First-principles data

Calculations on the reaction CH2NH2* → CH2* + NH2* on Sc/Si-terminated ScSi(010) (axes c < a < b) with r2SCAN+rVV10//rev-vdW-DF2 (remark: not checked against measurements) yield a reaction energy with each species adsorbed separately of -0.63 eV.
With r2SCAN on HSE06 geometries, we obtain for the complex formed by an oxygen atom occupying a nitrogen lattice site and a boron vacancy (ON–VB) in hexagonal BN (at the measured lattice, charge 0, spin 1, about C2v symmetry, nucleus: N with 3 B at 1.44 to 1.45 Å, 2.37 Å from the atom with the most spin, mean of 2 alike) a ¹⁴N quadrupole coupling constant e²qQ/h of -0.27 MHz and an integrated spin magnetization in the atom's Voronoi volume of 0.047 electrons.
Calculations on an ordered monolayer of the amine C10H6F17N (R-NH2 → RNH2*, R = 1H,1H,2H,2H-perfluorodecyl) on unmodified copper (110) (coverage 2.79 molecules nm⁻², 1 per surface cell) with r2SCAN+rVV10 on rev-vdW-DF2 geometries (remark: not checked against measurements) yield a φ (uncoated substrate) of 4.55 eV.
Calculations on CH3CH(CH3)NCCH3 adsorbed on Al/Cu-terminated θ-CuAl2(101) with r2SCAN+rVV10//rev-vdW-DF2 (remark: the same calculation in rev-vdW-DF2 missed its lab check) yield an energy of formation from CH4(g), NH3(g) and H2(g) of 3.97 eV.
Calculations on SiH2I2* → SiH2I* + I* on TaSi2(10-12), Si-terminated, 7.9 CH3 nm⁻² precoverage (1.53 nm² of surface per periodic cell) with harmonic transition-state theory on rev-vdW-DF2 (remark: this method missed its lab check on clean surfaces' barriers; the layer has a lower arrangement that the search missed; the surface itself rearranges; a lower path, on which other bonds change too, may exist; the barrier may be too low, as DFT didn't follow the whole path) yield a log10 of the reactive sticking coefficient at 300 °C, neglecting site blocking by the layer of -18.4.
With r2SCAN molecular dynamics, we obtain for the recoil ejection of In from the surface of a-InGaZnO4 with OH (reconstructed) (kick along the outward normal to the In atom, which has 6 In-O bonds to the surface and lies 2.19 Å below the highest atom, 1.16 nm² cell at 0 K, one trajectory after a recoil of 10.3 eV, the departing fragment being the kicked atoms with any ligands that hung on them, less any that have broken away) (remark: may be off, as the trajectory didn't conserve energy well; a learned potential made the glass) an E⊥ of the departing fragment at 181.18 fs of 0.45 eV, an E⊥ of the departing fragment at 238.18 fs of 0.82 eV and an E⊥ of the departing fragment at 289.18 fs of 0.53 eV.
With r2SCAN on HSE06 geometries, we obtain for the complex formed by a titanium atom occupying a hafnium lattice site and nitrogen in an interstitial position (Ti_Hf–N_i) in baddeleyite-type HfO2 (charge +2, spin 1/2, about C1 symmetry, nucleus: Ti with 7 O at 1.88 to 2.22 Å and 1 N at 2.59 Å, part of the defect, 2.59 Å from the atom with the most spin) an integrated spin magnetization in the atom's Voronoi volume of 0.006 electrons.
Calculations on the etch step (*P)2(*PF)InF → the surface without it + InF(g) (InF leaving; once the site has reacted with 1 F2) on bare InP(110) (1.47 nm² cell) with rev-vdW-DF2//r2SCAN+rVV10 (remark: not checked against measurements; the products lie above the transition state; the saddle covers only part of the step) yield a kinetic barrier of 1.85 eV and an overall barrier including desorption (largest rise from any state to a later one) of 1.99 eV.
Calculations on aqueous Ge-H bond oxidation with AcOOH as the oxidant in the Ge(GeH3)(SiH3)2-H cluster used to model SiGe (3 extra explicit waters, c(etchant) = 1 mol/L, oxidation in one step) with PBE0-D3(BJ)/SMD//B3LYP-D4 (remark: this method missed its lab check; B3LYP-D4 and ωB97M-V disagree, so the saddle may be misplaced; ωB97M-V's barriers for Ge and SiGe are far above those from measured etch rates) yield a Gibbs free energy of activation ΔG‡ at 25 °C for the greatest climb from the reactants or any previously reached minimum of 90.7 kJ/mol and a log10 of the per-bond transition state theory rate in s⁻¹ at 25 °C in 1 M etchant of -3.1.
Calculations on vacancy-assisted osmium migration in TiSi2 (space group Cmcm) (substituting for Ti, with an Ti vacancy partner, cell setting a < c < b) with r2SCAN (remark: not checked against measurements) yield a vacancy–solute binding energy, positive for attraction of 0.19 eV.
Calculations on heavily doped GaP (F-43m) with 1.56% substitution of Ga by Mg ([Mg] = 3.9×10²⁰ cm⁻³) (without spin-orbit coupling, periodic arrangement of neutral dopant atoms, undoped bulk r2SCAN cell dimensions) with LAK on r2SCAN geometries (remark: not checked against measurements) yield a valence band maximum minus Fermi energy for the pristine crystal with an equal number of holes in the rigid-band picture of 0.132 eV and a DOS at the Fermi level in the rigid-band approximation (undoped host, same hole density) of 4.5e+21 per eV per cm³.
With r2SCAN+rVV10, we obtain for the band of the N-H stretch of hydrogen-bonded NH bonded to two Si (the higher in wavenumber of 2 such; one mode per cell) at the reacting site before the step N-H* + N-Hf(NH2)3* → (N)2Hf(NH2)2* + NH3 (earlier: HfCl4 binds at N-H and loses Cl as HCl, then NH3 replaces the grafted group's Cl with NH2, releasing HCl (three times)) on β-Si3N4(0001) functionalized with NH2 at 6.0/nm² and NH at 6.0/nm² (cell covering 1.5 square nanometres) a mean bond distance of the stretching bonds of 1.019 Å, a bond-parallel Cartesian force constant k∥ between the two bonded atoms of 38.4 eV/Å² and a H···N H-bond distance of 2.09 Å.
With rev-vdW-DF2, we obtain for the reaction Ta((CH3)3CN)(HN(CH3)2)N* → Ta((CH3)3CN)N* + HN(CH3)2* on N-terminated ε-TaN(10-11) (remark: the barrier may be far too high, as the path may not begin at the reactant's lowest pose; the saddle is mainly another motion than the bond's breaking) a Ta–N distance in the transition state, breaking bond of 3.63 Å, a magnitude of the imaginary frequency at the transition state in the rigid-slab approximation of 160 1/cm, a Bader charge on the adsorbate in the transition state (net) of -0.53 e and a ΔZPE‡ (forward) of -0.09 eV.
Calculations on a hydroxyl's O at interstitial H (charge +1) in non-crystalline In-Zn oxide of metal composition In:Zn = 1:1 with r2SCAN ΔSCF (remark: a learned potential made the glass; without the cell's charged background, about 0.2 eV higher per unit of positive charge; some sites aren't minima in HSE06; some sites include a lasting rearrangement of the glass) yield a ΔEB(O 1s) relative to the O average in the defect-free film (mean of 28 sites) of 1.51 eV, a lowest of 28 site-resolved oxygen 1s binding-energy shifts, with the oxygen mean in the defect-free film taken as zero of 0.65 eV, a shift in O 1s core-electron binding energy (ΔCEBE) from the O average of the film without defects, maximum of 28 sites of 2.15 eV, an O 1s core-level binding energy shift relative to the O average in the defect-free film, averaged over the 9 sites bonded to 2 In and 1 Zn of 1.34 eV, a mean O 1s binding energy of the 8 sites bound to 3 In minus that of all O atoms in the defect-free film of 1.54 eV and an O 1s core-level binding energy shift relative to the O average in the defect-free film, averaged over the 6 sites bonded to 1 In and 2 Zn of 1.80 eV.
With rev-vdW-DF2//r2SCAN+rVV10, we obtain for the etch step (*O)3SiF + CHF3(g) → (*O)2SiF2 + *OCHF2 (CHF3 breaking the Si-O back bond) on amorphous SiO2 with 4.1 F per nm² (at the Si that starts bonded to F at 1.56, O at 1.61, O at 1.62 and O at 1.64 Å, whose 1.64 Å bond breaks, 1.45 nm² cell) (remark: not checked against measurements; one patch of a glass that a learned potential made; one site of one small amorphous model; the surface is metastable, as it has a lower form) a ΔE_ads prior to reaction (< 0 when bound) of -0.33 eV, a reaction energy ΔEr (product relative to isolated reactants) of -1.30 eV and a reaction energy E_rxn of product formation at the best site located, referenced to infinitely separated reactants of -1.35 eV.
Calculations on the gas-phase protolysis Ni(acac)2 + (CH3)3CNH2 → Ni((CH3)3CNH)(acac) + Hacac (Hacac: acetylacetone (enol), acac: acetylacetonate) with collision-limit rate theory on PW6B95-D3(BJ)//ωB97X-D3(BJ) (remark: the same calculation in ωB97M-V missed its lab check on rates; no saddle was found, and the real rate may be far lower; a ground state's spin is unsure) yield a log10 k∞ at 100 °C (upper limit, k∞ in cm³ molecule⁻¹ s⁻¹) of -25.0, a log10 k∞ at 200 °C (upper limit, k∞ in cm³ molecule⁻¹ s⁻¹) of -21.6, a log10 k∞ at 300 °C (upper limit, k∞ in cm³ molecule⁻¹ s⁻¹) of -19.4 and a log10 k∞ at 400 °C (upper limit, k∞ in cm³ molecule⁻¹ s⁻¹) of -17.9.